Calculated properties

G₀W₀@r2SCAN run on tetragonal HgIn2Te4 in I-42m, geometry: r2SCAN-rVV10 finished: theoretical least direct gap = 1.34 eV [experimental value: band gap 0.9 eV (defect stannite, single crystal, 300 K, direct, E perpendicular to c, electroreflectance)]